{"formula": "B4C", "sg": "Cm", "case": "interstitial W", "xc": "HSE", "remark": "a lower state may be missing; a charge may not be stable; this method missed its lab check on levels", "zero phonon line (electron capture at charge +1) [eV]": 2.23, "relaxation energy (electron capture at charge +1) [eV]": 0.14, "mean phonon energy (electron capture at charge +1) [meV]": 93, "lower bound on the Huang Rhys factor (electron capture at charge +1)": 1.5, "classical barrier to nonradiative capture (electron capture at charge +1) [eV]": 7.71, "emission peak if radiative (electron capture at charge +1) [eV]": 2.08}
{"formula": "SrAu2Al2", "sg": "P4/nmm", "case": "r2SCAN structure", "xc": "PBEsol + Boltzmann transport with a constant mean free path", "remark": "the same calculation in r2SCAN missed its lab check; the mean Hall coefficient's sign depends on the scattering that is assumed; so anisotropic that a polycrystal's value can lie far from the mean", "ordinary weak-field Hall coefficient at 295 K (negative if electron-like) (field along a) [×10⁻¹⁰ m³/C]": -0.587, "ordinary weak-field Hall coefficient at 295 K (negative if electron-like) (field along c) [×10⁻¹⁰ m³/C]": 0.984, "ordinary weak-field Hall coefficient at 295 K (negative if electron-like) (averaged over directions) [×10⁻¹⁰ m³/C]": -0.063}
{"formula": "dissociation of adsorbed Zn(C2H5) into adsorbed Zn and C2H5 on the Ru(0001) surface", "xc": "RPBE//rev-vdW-DF2", "activation barrier from the adsorbed reactant [eV]": 0.75}
{"formula": "reduced-density amorphous InGaZnO4 (ρ = 5.24 g cm⁻³)", "case": "O atom (bonded to 2 In and 2 Zn; to 1 In, 1 Ga and 2 Zn without the defect; 3.17 Å from the defect) at an O vacancy holding one H (charge -1; as H on metal; the missing O was bonded to 2 In and 1 Zn; nearest metals In at 1.6 Å, In at 1.8 Å, Zn at 2.2 Å, Zn at 2.6 Å and In at 3.4 Å)", "xc": "LAK on r2SCAN geometries", "remark": "such values missed their lab check; a learned potential made the glass; metals trap two of the electrons, and in HSE06 such forms are almost never as stable as charge +1", "quadrupole coupling C_Q of ¹⁷O [MHz]": 2.26}